With PET-MAD-S 1.6 (machine-learned potential), we obtain for the neutral silicon vacancy in ordered MoSi₀.₅Ge₁.₅ [Cm, no. 8] (relative to the pure elements, supercell of 36 atoms) a formation enthalpy of 1.6 eV.
Calculations on Na₄In₃RhSe₈ [R3̄m, no. 166] with PBEsol yield a calculated electronic band gap of 0.5 eV.
With r2SCAN, we obtain for a neutral tantalum antisite on the copper site in Rb₂CuTaS₄ [Fddd, no. 70] (relative to the pure elements, supercell of 32 atoms) a formation enthalpy of 0.9 eV.
Calculations on SrB₂C₂(100) surface [P4/mbm, no. 127] (film 8.1 angstroms in thickness) with HSE06 yield an E_vac − E_CBM of 3.0 eV.
With TASK, we obtain for AuInTe₂(100) surface [P2₁, no. 4] (film 20.5 angstroms in thickness) an E_vac − E_CBM of 4.4 eV.
With HSE06, we obtain for a neutral tungsten antisite on the germanium site (next to 9 Mo and 1 W) in ordered W₀.₅Mo₄.₅Ge₃ [C2, no. 5] (supercell of 32 atoms) a density of states within about 0.4 eV of the Fermi energy of 0.489 states/eV per atom.
With r2SCAN, we obtain for an atomically thin sheet of FePd₂O₆ [P3̄1m, no. 162] (1 monolayer) a net spin moment of 0.4 μB/atom.
Calculations on CsBH₄ [F4̄3m, no. 216] with HISS yield a calculated electronic band gap of 7.5 eV.
With HSE06, we obtain for GaB₂P₂Sb(112̄0) surface [P3m1, no. 156] (film 7.2 angstroms in thickness) an E_vac − E_CBM of 4.3 eV.
With r2SCAN, we obtain for SrScIn(100) surface [P4/nmm, no. 129] (film 9.8 angstroms in thickness) a surface energy γ of 0.9 J m⁻².
Calculations on a substitutional sulfur impurity at the phosphorus site (site 4 of 5) in B₆P₅Sb [Cm, no. 8] (1 out of 10) with r2SCAN yield a substitutional energy of 1.8 eV.
With PBEsol, we obtain for a neutral tin antisite on the aluminum site in SnAl₂O₄ [Ama2, no. 40] (relative to the pure elements, supercell of 42 atoms) a formation enthalpy of 5.4 eV.